Simulation summary

O vacancy near the interface of a-HfO2 on ML MoS2, in a-HfO2, 4.3 Å from interface 2, site bonded to 4 Hf, EF at the monolayer MoS2 VBM, referenced to molecular O2 | r2SCAN+rVV10 (remark: one site in one model; not checked against measurements) | formation energy (charge +1): 3.33 eV
a Si vacancy near the interface of SiO2 on 4H-SiC(11-20), 6.8 Å into the 4H-SiC from interface 1, at a site bonded to 4 C, Fermi level at the VBM of 4H-SiC, against Si | r²SCAN (remark: one site in one model; the defect moves or rebonds away from this site; not checked against measurements) | formation energy (charge +2): 4.76 eV | formation energy (charge +1): 5.58 eV | formation energy (charge 0): 7.31 eV
Ru(CH3NC(CH3)NCH2)(Me-amd)(CO)2 adsorbed on Ru(0001) precovered with 12.6 Si per nm², 1.59 nm² cell, Me-amd: N,N'-dimethylacetamidinate | RPBE//rev-vdW-DF2 (remark: the same calculation in rev-vdW-DF2 missed its lab check on clean surfaces; the surface itself rearranges; the layer rearranges into a higher form than its reference, and a lower one may exist; an adsorbed state may be short-lived; the layer has a lower arrangement that the search missed; the search may have missed a lower arrangement of the layer) | formation energy (against Ru(s), CH4(g), NH3(g), H2O(g) and H2(g)): 15.64 eV
a-In-Ga-Zn-O (In:Ga:Zn = 3:1:1) containing an F_i defect, site where it relaxes to a fluoride ion in the -1 charge state, F coordinated to two In (2.20, 2.25 Å) and one Zn (2.26 Å), Fermi level at the CBM, referenced to ½F2 | HSE06 (remark: a learned potential made the glass; not checked against measurements; one site in one model) | formation energy (charge -1): -2.62 eV
substitutional N on an O site near the amorphous Al2O3/amorphous InGaZn4O7 interface, 6.4 Å into the amorphous InGaZn4O7 from interface 1, at a site bonded to 1 Ga + 1 In + 2 Zn, Fermi level at the VBM of amorphous InGaZn4O7, against N2 molecules and O2 molecules | HSE06 (remark: one site in one model; includes a wider rearrangement of the stack; not checked against measurements) | formation energy (charge +2): 1.14 eV | formation energy (charge +1): 2.62 eV
Sn on Si's site near the interface of pseudomorphic Si0.75Ge0.25 on Si(001), 2.1 Å into the Si0.75Ge0.25 from interface 1, at a site bonded to 4 Si, Fermi level at the VBM of Si0.75Ge0.25, against grey Sn and Si | HSE06 (remark: one site in one model; a hybrid's energy for a metal is a doubtful reference; not checked against measurements) | formation energy (charge 0): 0.59 eV
H* on O-precovered, Si-terminated tetragonal WSi2(112) (12.9 O/nm²), cell cross-section 1.24 nm^2 | optB88-vdW//rev-vdW-DF2 (remark: the same calculation in rev-vdW-DF2 missed its lab check on clean surfaces; the surface itself rearranges; may include a further rebuilding of the surface) | formation energy (against H2(g)): -0.33 eV | change in adsorption energy from the clean surface (positive if weaker): 0.25 eV
near-interfacial N_i defect in an a-SiO2/a-InGaZnO4 stack, 1.8 Å into the amorphous InGaZnO4 from interface 2, bonded to 1 Ga + 2 O at charge +3, bonded to 1 In + 1 O + 1 Si + 1 Zn at charge -1, Fermi level at the VBM of amorphous InGaZnO4, against N2 molecules | r²SCAN (remark: one site in one model; includes a wider rearrangement of the stack; its depth differs with its charge; not checked against measurements) | formation energy (charge -1): 5.37 eV